Compound; System; Method; Remark; Result
Al2O3(0001) (α phase, clean surface); "surface Al atom (bonded to 3 O, and to N of the adsorbate; 0.4 Å above the adsorbate-free surface's top heavy atom) beside reacted trisilylamine (split into H8NSi3 (on Al and O) and H (on Al)), coverage 0.73 × 10¹⁴ cm⁻²"; HSE06 ΔSCF on r2SCAN+rVV10 geometries; "its lab check passed, but had no case like this; its calibration, in a metal, may not carry over; other products may be lower"; Al 2p3/2 binding energy (referenced to the vacuum level of the adsorbate-free surface, calibrated to one measured line) 78.44 eV
pristine NiAl (110) facet; "surface Al atom (bonded to 6 Ni and 2 Al, and to O of the adsorbate; 0.2 Å above the adsorbate-free surface's top heavy atom; one of 2 alike) beside intact adsorbed Ti(OMe)4, coverage 1.08 × 10¹⁴ cm⁻²"; RPBE ΔSCF on r2SCAN+rVV10 geometries; "its lab check passed, but had no case like this; its calibration, in a metal, may not carry over"; Al 2p3/2 BE (vs. E_F, one-point calibration to experiment) 72.91 eV
bare Al(111); "surface Al atom (bonded to 8 Al, and to Si of the adsorbate; level with the adsorbate-free surface's top heavy atom) beside the adsorbed product of the step SiMe3* → SiMe2* + Me* (earlier: SiMe3(NMe2) dissociates at its bond to NMe2), coverage 0.91 per nm²"; RPBE ΔSCF on r2SCAN+rVV10 geometries; "its lab check passed, but had no case like this; the product may have lower forms"; "Al 2p3/2 BE (vs. E_F, one-point calibration to experiment) 72.68 eV; Al 2p3/2 core-level shift with respect to the substrate line 0.03 eV"
a-InGaZnO4 functionalized with OH at 6.9 groups/nm²; "Al atom (in CH4AlO; bonded to O and C, and to 2 O of the surface) of the adsorbed product of the step O-AlMe2* + H2O → O-AlMe(OH)* + CH4 (earlier: AlMe3 monomer binds at O-H and loses Me as CH4), coverage 0.86 × 10¹⁴ cm⁻²"; HSE06 ΔSCF on r2SCAN+rVV10 geometries; "its lab check passed, but had no case like this; one small patch, and a learned potential made the glass; the surface is metastable, as it has a lower form; its calibration, in a metal, may not carry over; the product may have lower forms"; Al 2p3/2 binding energy (referenced to the vacuum level of the adsorbate-free surface, calibrated to one measured line) 77.87 eV
pristine AlN (10-10) facet; "surface Al atom (bonded to 3 N, and to Br of the adsorbate; 0.1 Å above the adsorbate-free surface's top heavy atom) beside reacted HBr (split into Br (on Al) and H (on N)), coverage 1.08 × 10¹⁴ cm⁻²"; PBEsol ΔSCF on r2SCAN+rVV10 geometries; "its lab check passed, but had no case like this; its calibration, in a metal, may not carry over; other products may be lower"; Al 2p3/2 binding energy (referenced to the vacuum level of the adsorbate-free surface, calibrated to one measured line) 78.21 eV
pristine RuAl (110) facet; "Al atom (in CH3AlCl; bonded to C and Cl, and to 2 Ru of the surface) of reacted AlMeCl2 (split into CH3AlCl (on Ru) and Cl (on Al and Ru)), coverage 1.00 × 10¹⁴ cm⁻²"; r2SCAN ΔSCF on r2SCAN+rVV10 geometries; "its lab check passed, but had no case like this; its calibration, in a metal, may not carry over; other products may be lower"; Al 2p3/2 BE (vs. E_F, one-point calibration to experiment) 72.85 eV
amorphous SiO2 with 4.1 OH per nm²; Al atom (bonded to O and 2 C, and to O of the surface) of intact adsorbed AlMe2(OiPr), coverage 0.69 per nm²; r2SCAN ΔSCF on r2SCAN+rVV10 geometries; "its lab check passed, but had no case like this; one small patch, and a learned potential made the glass; the surface is metastable, as it has a lower form; its calibration, in a metal, may not carry over; at best metastable, as a reacted form is lower"; Al 2p3/2 binding energy (referenced to the vacuum level of the adsorbate-free surface, calibrated to one measured line) 79.18 eV
bare (0001)-oriented ruthenium surface; "Al atom (in AlCl2; bonded to 2 Cl, and to 3 Ru of the surface) of reacted AlCl3 (split into AlCl2 (on Ru) and Cl (on Ru)), coverage 0.99 × 10¹⁴ cm⁻²"; RPBE ΔSCF on r2SCAN+rVV10 geometries; "its lab check passed, but had no case like this; its calibration, in a metal, may not carry over; other products may be lower"; Al 2p3/2 BE (vs. E_F, one-point calibration to experiment) 72.99 eV
gaseous aluminium trifluoride (AlF3); Al atom (bonded to 3 F), molecule in isolation; r2SCAN ΔSCF on r2SCAN+rVV10 geometries; "its lab check passed, but lacked some of these elements; its calibration, in a metal, may not carry over"; E_B(Al 2p3/2) (E_vac = 0, calibrated to one experimental line) 83.55 eV
bare NiSi (010) substrate (Pnma axes, b < a, c); "Al atom (in C4H10AlO; bonded to O and C, and to Ni and Si of the surface) of reacted AlMe2(OiPr) (split into C4H10AlO (on Ni and Si) and CH3 (on Si)), coverage 0.44 × 10¹⁴ cm⁻²"; r2SCAN ΔSCF on r2SCAN+rVV10 geometries; "its lab check passed, but had no case like this; the thin slab distorts; the surface is metastable, as it has a lower form; its calibration, in a metal, may not carry over; other products may be lower"; Al 2p3/2 BE (vs. E_F, one-point calibration to experiment) 72.86 eV